Computed values

Compound & Symmetry & System & Functional & Remark & Lattice thermal conductivity at 200 K [W/(m K)] & Lattice thermal conductivity at 400 K [W/(m K)] & Lattice thermal conductivity at 600 K [W/(m K)] \\
\hline
BN & F-43m & interstitial P, charge +1, no free-carrier scattering, 1e20 defects/cm³ & HSE06 (partly with r²SCAN force constants) + T-matrix and Boltzmann transport & the same calculation in r2SCAN missed its lab check on dopants that give free carriers; the defect's scattering is probably a little low & 388 & 236 & 211 \\
rutile tin dioxide & P42/mnm & Nb_Sn defect, defect charge +1, conc. 1E20 cm-3, w/o free-carrier scattering, directional avg. & r²SCAN + T-matrix and Boltzmann transport & this method missed its lab check on dopants that give free carriers; the defect's scattering is probably a little low; the change in the bonds probably reaches beyond the atoms calculated & 65.1 & 29.9 & 19.4 \\
3C-silicon carbide & - & Be_Si defect, 1 × 10²⁰ cm⁻³ defects in the -1 charge state, 1 unpaired electron each, excluding scattering by free carriers & r²SCAN + T-matrix and Boltzmann transport & this method missed its lab check on dopants that give free carriers; the defect's scattering is probably a little low; leaves out scattering by the defect's spin or reorientation; may not be converged in the phonon mesh & 437 & 221 & 152 \\
cubic boron phosphide & - & Si_P defect, charge -1, defect conc. 1E20 cm-3, w/o free-carrier scattering & r²SCAN + T-matrix and Boltzmann transport & this method missed its lab check on dopants that give free carriers; the change in the bonds probably reaches beyond the atoms calculated & 848 & 299 & 182 \\
carbon & Fd-3m & Rh_C defect, charge +1, defect conc. 1E20 cm-3, w/o free-carrier scattering & r²SCAN + T-matrix and Boltzmann transport & this method missed its lab check on dopants that give free carriers & 738 & 509 & 447 \\
zinc-blende InP & F-43m & Bi on In's site, neutral, 1e20 defects/cm³ & r²SCAN + T-matrix and Boltzmann transport & this method missed its lab check & 26.4 & 15.6 & 11.0 \\
aluminum nitride & - & P_Al defect, q = -2, P relaxed off-site, no electron–phonon scattering, defect density 1e20 cm⁻³, isotropic average & r²SCAN + T-matrix and Boltzmann transport & this method missed its lab check on dopants that give free carriers; the defect's scattering is probably a little low & 129 & 80.9 & 62.1 \\
α-alumina & R-3c & Ba_Al defect, q = -1, Ba relaxed off-site, no electron–phonon scattering, defect density 1e20 cm⁻³, isotropic average & PBEsol (partly with r²SCAN force constants) + T-matrix and Boltzmann transport & the same calculation in r2SCAN missed its lab check on dopants that give free carriers; the defect's scattering is probably a little low & 37.4 & 18.5 & 13.0 \\
zinc-blende GaAs & F-43m & Y on Ga's site, neutral, 1e20 defects/cm³ & PBEsol (partly with r²SCAN force constants) + T-matrix and Boltzmann transport & the same calculation in r2SCAN missed its lab check; from a small supercell, whose images affect the defect strongly & 24.5 & 13.9 & 9.78 \\
indium gallium zinc oxide & R3m & Co_Ga defect, ordered model, q = 0, 2 unpaired e⁻, defect density 1e20 cm⁻³, orientational average & HSE06 (partly with r²SCAN force constants) + T-matrix and Boltzmann transport & the same calculation in r2SCAN missed its lab check; leaves out scattering by the defect's spin or reorientation; the real, disordered material conducts heat much less well & 43.7 & 17.5 & 10.9 \\
silicon & - & B_Si defect, charge -1, defect conc. 1E20 cm-3, w/o free-carrier scattering & HSE06 (partly with r²SCAN force constants) + T-matrix and Boltzmann transport & the same calculation in r2SCAN missed its lab check on dopants that give free carriers & 229 & 98.9 & 63.7 \\
gallium nitride & - & Cd_Ga defect, defect charge -1, conc. 1E20 cm-3, w/o free-carrier scattering, directional avg. & HSE06 (partly with r²SCAN force constants) + T-matrix and Boltzmann transport & the same calculation in r2SCAN missed its lab check on dopants that give free carriers; the defect's scattering is probably a little low & 186 & 97.4 & 68.8 \\
gallium phosphide & - & Y_Ga defect, neutral charge state, defect density 1×10²⁰ cm⁻³ & HSE06 (partly with r²SCAN force constants) + T-matrix and Boltzmann transport & the same calculation in r2SCAN missed its lab check; from a small supercell, whose images affect the defect strongly & 50.5 & 28.1 & 20.1 \\
aluminum arsenide & - & Fe_Al defect, defect conc. 1E20/cm³, zero charge, 5 unpaired e⁻ & HSE06 (partly with r²SCAN force constants) + T-matrix and Boltzmann transport & the same calculation in r2SCAN missed its lab check; leaves out scattering by the defect's spin or reorientation & 73.2 & 40.8 & 28.3 \\
zinc-blende Ge0.5Si0.5 & F-43m & Fe_Ge defect, ordered cell, 1 × 10²⁰ defects per cm³, each with charge -1 and 1 unpaired spin, no phonon scattering by free carriers & r²SCAN + T-matrix and Boltzmann transport & this method missed its lab check on dopants that give free carriers; leaves out scattering by the defect's spin or reorientation; rough, as its electronic state depends on the k-points; the real, disordered material conducts heat much less well & 35.3 & 25.9 & 21.0 \\
indium arsenide & - & Fe_In defect, defect conc. 1E20/cm³, zero charge, 5 unpaired e⁻ & r²SCAN + T-matrix and Boltzmann transport & this method missed its lab check; leaves out scattering by the defect's spin or reorientation; the host's gap nearly or wholly closes in this functional & 28.0 & 13.9 & 8.82 \\
wurtzite beryllium oxide & - & Ge_Be defect, defect charge +2, conc. 1E20 cm-3, w/o free-carrier scattering, directional avg. & r²SCAN + T-matrix and Boltzmann transport & this method missed its lab check on dopants that give free carriers; the defect's scattering is probably a little low & 191 & 122 & 88.8 \\
cubic BAs & F-43m & Se on As's site, charge +1, no free-carrier scattering, 1e20 defects/cm³ & r²SCAN + T-matrix and Boltzmann transport & this method missed its lab check on dopants that give free carriers & 931 & 541 & 338 \\
magnesium oxide & - & Ba_Mg defect, neutral charge state, defect density 1×10²⁰ cm⁻³ & r²SCAN + T-matrix and Boltzmann transport & this method missed its lab check & 46.1 & 26.9 & 18.6 \\
gallium antimonide & - & P_Sb defect, neutral charge state, defect density 1×10²⁰ cm⁻³ & r²SCAN + T-matrix and Boltzmann transport & this method missed its lab check & 37.3 & 19.9 & 13.0 \\
rutile germanium dioxide & P42/mnm & N_O defect, defect charge -1, conc. 1E20 cm-3, w/o free-carrier scattering, directional avg. & PBEsol (partly with r²SCAN force constants) + T-matrix and Boltzmann transport & the same calculation in r2SCAN missed its lab check on dopants that give free carriers; the defect's scattering is probably a little low & 73.6 & 30.3 & 19.1 \\
alpha-gallium oxide & R-3c & Ge_Ga defect, defect charge +1, conc. 1E20 cm-3, w/o free-carrier scattering, directional avg. & r²SCAN + T-matrix and Boltzmann transport & this method missed its lab check on dopants that give free carriers; the defect's scattering is probably a little low & 27.4 & 11.6 & 7.46 \\
bixbyite indium oxide & Ia-3 & Cu_i defect, charge +1, defect conc. 1E20 cm-3, w/o free-carrier scattering & r²SCAN + T-matrix and Boltzmann transport & this method missed its lab check on dopants that give free carriers; the defect's scattering is probably a little low; rough, as an atom is too loosely held to be harmonic & 10.1 & 6.07 & 4.57 \\
germanium & - & Ni_i defect, neutral charge state, defect density 1×10²⁰ cm⁻³ & HSE06 (partly with r²SCAN force constants) + T-matrix and Boltzmann transport & the same calculation in r2SCAN missed its lab check; rough, as an atom is too loosely held to be harmonic & 67.9 & 35.9 & 24.6 \\
zinc-blende aluminum phosphide & - & O_P defect, q = -1, O relaxed off-site, no electron–phonon scattering, defect density 1e20 cm⁻³ & r²SCAN + T-matrix and Boltzmann transport & this method missed its lab check on dopants that give free carriers; the defect's scattering is probably a little low & 70.0 & 39.4 & 28.4 \\
indium nitride & - & Zn_In defect, defect charge -1, conc. 1E20 cm-3, w/o free-carrier scattering, directional avg. & HSE06 (partly with r²SCAN force constants) + T-matrix and Boltzmann transport & the same calculation in r2SCAN missed its lab check on dopants that give free carriers; the defect's scattering is probably a little low & 150 & 72.2 & 46.5 \\
monoclinic HfO2 & P21/c & Si on Hf's site, charge -2, no free-carrier scattering, 1e20 defects/cm³, averaged over directions & HSE06 (partly with r²SCAN force constants) + T-matrix and Boltzmann transport & the same calculation in r2SCAN missed its lab check on dopants that give free carriers; the defect's scattering is probably a little low; the host's anharmonic force constants fit less well than usual & 15.6 & 8.25 & 5.80 \\